crystal & system & functional & remark & energy of the molecular precursor state relative to the gas-phase molecule plus the empty glass [eV] \\
\hline
amorphous SiO2 & reaction Si-O + H2O → Si-OH + H-O of one molecule with one Si-O bond, at one 1.61 Å bond picked for a low transition state, with the attacked Si bonded to 4 O, and the leaving O to 2 Si at an angle of 132° to the bond & rev-vdW-DF2 on r²SCAN+rVV10 geometries & not checked against measurements; a learned potential made the glass & -0.33 \\
amorphous SiO2 with one OH group to six Si (modelled as Si36O75H6) & reaction Si-O + NH3 → Si-NH2 + H-O of one molecule with one Si-O bond, at one 1.61 Å bond picked as typical, with the attacked Si bonded to 4 O, and the leaving O to 2 Si at an angle of 156° to the bond & rev-vdW-DF2 on r²SCAN+rVV10 geometries & not checked against measurements; the glass is a bond-switching model & -0.27 \\
a-SiBCN (8 at.% H, Si$_{28}$B$_{24}$N$_{54}$C$_8$H$_{10}$ supercell) & reaction B-N + H2O → B-OH + H-N of one molecule with one B-N bond, at one 1.44 Å bond picked for a low product, with the attacked B bonded to 2 N and 1 C, and the leaving N to 1 H and 2 B at angles of 104° and 114° to the bond & r²SCAN+rVV10 & not checked against measurements; the glass is a bond-switching model; this glass's gap and easiest reactions may be those of defects & -0.24 \\
organosilicate glass (SiCOH) with one methyl group to three Si (modelled as Si30C10O55H30) & reaction Si-CH3 + H2O → Si-OH + CH4 of one molecule with one Si-CH3 bond, at one 1.83 Å bond picked for a low transition state, with the attacked Si bonded to 3 O and 1 C, and the leaving C to 3 H and 1 Si at angles of 110°, 111° and 112° to the bond & PBE0-D3(BJ) on r²SCAN+rVV10 geometries & not checked against measurements; the glass is a bond-switching model & 0.10 \\
amorphous carbon-doped silicon oxide (SiCOH) with a methyl/Si molar ratio of unity (represented by Si$_{22}$C$_{22}$O$_{33}$H$_{66}$) & reaction Si-CH3 + H2 → Si-H + CH4 of one molecule with one Si-CH3 bond, at one 1.84 Å bond picked as typical, with the attacked Si bonded to 3 O and 1 C, and the leaving C to 3 H and 1 Si at angles of 110°, 111° and 113° to the bond & rev-vdW-DF2 on r²SCAN+rVV10 geometries & not checked against measurements; the glass is a bond-switching model & 0.01 \\
hydrogenated amorphous silicon nitride (a-SiN:H, 20 at.% H, Si$_{44}$N$_{62}$H$_{26}$ supercell) & reaction Si-H + NH3 → Si-NH2 + H2 of one molecule with one Si-H bond, at one 1.49 Å bond picked for a low product, with the attacked Si bonded to 1 H and 3 N, and the leaving H to 1 Si & PBE0-D3(BJ) on r²SCAN+rVV10 geometries & not checked against measurements; the glass is a bond-switching model & -0.70 \\
amorphous ZrSiO4 & reaction Zr-O + H2O → Zr-OH + H-O of one molecule with one Zr-O bond, at one 1.99 Å bond picked as typical, with the attacked Zr bonded to 8 O, and the leaving O to 1 Si and 1 Zr at an angle of 160° to the bond & rev-vdW-DF2 on r²SCAN+rVV10 geometries & not checked against measurements; a learned potential made the glass; other bonds change too; the search is unsure in glasses with a metal & -0.66 \\
hydrogen-free a-SiOC containing 9 at.% carbon (Si$_{42}$C$_{10}$O$_{64}$ cell) & reaction Si-C + HF → Si-F + H-C of one molecule with one Si-C bond, at one 1.89 Å bond picked as typical, with the attacked Si bonded to 2 O and 2 C, and the leaving C to 4 Si at angles of 82°, 112° and 120° to the bond & r²SCAN on r²SCAN+rVV10 geometries & not checked against measurements; the glass is a bond-switching model & -0.23 \\
borophosphosilicate glass with three B and two P to 14 Si (modelled as Si28B6P4O75) & reaction Si-O + H2O → Si-OH + H-O of one molecule with one Si-O bond, at one 1.62 Å bond picked for a low transition state, with the attacked Si bonded to 4 O, and the leaving O to 2 Si at an angle of 144° to the bond & rev-vdW-DF2 on r²SCAN+rVV10 geometries & not checked against measurements; the glass is a bond-switching model & -0.43 \\
phosphosilicate glass (P/Si molar ratio 0.125, simulated as Si$_{32}$P$_4$O$_{74}$) & reaction P=O + HF → P(F)-OH of one molecule with one P=O bond, at one 1.45 Å bond picked for a low product, with the attacked P bonded to 4 O, and the double bond's O to 1 P & r²SCAN on r²SCAN+rVV10 geometries & not checked against measurements; the glass is a bond-switching model & -0.58 \\
hydrogenated amorphous SiCN with 39 atomic percent hydrogen (simulated as Si$_{36}$N$_{22}$C$_{28}$H$_{54}$) & reaction Si-CH3 + HF → Si-F + CH4 of one molecule with one Si-CH3 bond, at one 1.87 Å bond picked as typical, with the attacked Si bonded to 1 H and 3 C, and the leaving C to 3 H and 1 Si at angles of 105°, 113° and 114° to the bond & r²SCAN on r²SCAN+rVV10 geometries & not checked against measurements; the glass is a bond-switching model & -0.46 \\
a-SiOCN (11 at.% H, Si$_{40}$O$_{40}$N$_{18}$C$_{10}$H$_{14}$ supercell) & reaction Si-C + H2 → Si-H + H-C of one molecule with one Si-C bond, at one 1.83 Å bond picked as typical, with the attacked Si bonded to 1 O, 1 N and 2 C, and the leaving C to 4 Si at angles of 105°, 107° and 117° to the bond & r²SCAN on r²SCAN+rVV10 geometries & not checked against measurements; the glass is a bond-switching model & -0.05 \\
amorphous Si:H at 10 at.% H concentration (cell composition H$_{12}$Si$_{108}$) & reaction Si-Si + NH3 → Si-NH2 + H-Si of one molecule with one Si-Si bond, at one 2.45 Å bond picked for a low product, with the attacked Si bonded to 1 H and 3 Si, and the leaving Si to 4 Si at angles of 109°, 119° and 122° to the bond & PBE0-D3(BJ) on r²SCAN+rVV10 geometries & not checked against measurements; a learned potential made the glass; other bonds change too; some cells of the glass have a lower form; the energy may include a settling of the glass & -1.60 \\
amorphous ZrO2 & reaction Zr-O + H2O → Zr-OH + H-O of one molecule with one Zr-O bond, at one 1.96 Å bond picked for a low product, with the attacked Zr bonded to 6 O, and the leaving O to 2 Zr at an angle of 146° to the bond & r²SCAN on r²SCAN+rVV10 geometries & not checked against measurements; a learned potential made the glass; other bonds change too; the search is unsure in glasses with a metal & -0.53 \\
Si$_3$N$_4$ with an amorphous structure & reaction Si-N + NH3 → Si-NH2 + H-N of one molecule with one Si-N bond, at one 1.84 Å bond picked as typical, with the attacked Si bonded to 4 N, and the leaving N to 3 Si at angles of 102° and 118° to the bond & PBE0-D3(BJ) on r²SCAN+rVV10 geometries & not checked against measurements; a learned potential made the glass; other bonds change too; the molecule is no longer intact at the start & 1.52 \\
hydrogenated amorphous silicon carbonitride (SiCN:H) with 21% H (modelled as Si46N32C26H28) & reaction Si-H + H2O → Si-OH + H2 of one molecule with one Si-H bond, at one 1.48 Å bond picked as typical, with the attacked Si bonded to 1 H, 1 N and 2 C, and the leaving H to 1 Si & r²SCAN+rVV10 & not checked against measurements; the glass is a bond-switching model; this glass's gap and easiest reactions may be those of defects & -0.51 \\
SiOₓ glass (x = 1.75, simulated as Si$_{40}$O$_{70}$) & reaction Si-Si + HF → Si-F + H-Si of one molecule with one Si-Si bond, at one 2.37 Å bond picked for a low transition state, with the attacked Si bonded to 3 O and 1 Si, and the leaving Si to 3 O and 1 Si at angles of 107°, 110° and 112° to the bond & r²SCAN on r²SCAN+rVV10 geometries & not checked against measurements; the glass is a bond-switching model & -0.38 \\
HfSiO$_4$ with an amorphous structure & reaction Si-O + H2 → Si-H + H-O of one molecule with one Si-O bond, at one 1.62 Å bond picked for a low transition state, with the attacked Si bonded to 4 O, and the leaving O to 1 Si and 2 Hf at angles of 98° and 155° to the bond & r²SCAN on r²SCAN+rVV10 geometries & not checked against measurements; a learned potential made the glass; the search is unsure in glasses with a metal & 0.30 \\
Zn$_2$SiO$_4$ with an amorphous structure & reaction Zn-O + H2O → Zn-OH + H-O of one molecule with one Zn-O bond, at one 2.09 Å bond picked for a low product, with the attacked Zn bonded to 4 O, and the leaving O to 1 Si and 2 Zn at angles of 97° and 137° to the bond & r²SCAN+rVV10 & not checked against measurements; a learned potential made the glass; the search is unsure in glasses with a metal & -1.11 \\
HfO$_2$ with an amorphous structure & reaction Hf-O + CH3OH → Hf-OCH3 + H-O of one molecule with one Hf-O bond, at one 2.17 Å bond picked as typical, with the attacked Hf bonded to 7 O, and the leaving O to 4 Hf at angles of 101°, 106° and 130° to the bond & r²SCAN+rVV10 & not checked against measurements; a learned potential made the glass; other bonds change too; the search is unsure in glasses with a metal & 2.22 \\
OSG (SiCOH) with two methyl groups per three Si atoms (modeled as Si$_{27}$C$_{18}$O$_{45}$H$_{54}$) & reaction Si-CH3 + HBr → Si-Br + CH4 of one molecule with one Si-CH3 bond, at one 1.83 Å bond picked for a low transition state, with the attacked Si bonded to 3 O and 1 C, and the leaving C to 3 H and 1 Si at angles of 110°, 110° and 113° to the bond & r²SCAN+rVV10 & not checked against measurements; the glass is a bond-switching model & -0.36 \\
Zr$_2$Al$_2$O$_7$ with an amorphous structure & reaction Al-O + H2O → Al-OH + H-O of one molecule with one Al-O bond, at one 1.82 Å bond picked as typical, with the attacked Al bonded to 5 O, and the leaving O to 1 Al and 2 Zr at angles of 108° and 136° to the bond & rev-vdW-DF2 on r²SCAN+rVV10 geometries & not checked against measurements; a learned potential made the glass; other bonds change too; the search is unsure in glasses with a metal & 1.42 \\
a-SiC:H with 42 at.% H (modeled as Si$_{40}$C$_{44}$H$_{60}$) & reaction Si-CH3 + HF → Si-F + CH4 of one molecule with one Si-CH3 bond, at one 1.85 Å bond picked for a low transition state, with the attacked Si bonded to 4 C, and the leaving C to 3 H and 1 Si at angles of 105°, 111° and 116° to the bond & PBE0-D3(BJ) on r²SCAN+rVV10 geometries & not checked against measurements; the glass is a bond-switching model & -0.37 \\
As$_2$Se$_3$ with an amorphous structure & reaction As-As + H2O → As-OH + H-As of one molecule with one As-As bond, at one 2.52 Å bond picked for a low transition state, with the attacked As bonded to 2 Se and 1 As, and the leaving As to 2 Se and 1 As at angles of 86° and 96° to the bond & rev-vdW-DF2 on r²SCAN+rVV10 geometries & not checked against measurements; a learned potential made the glass; includes a lasting rearrangement of the glass & 0.36 \\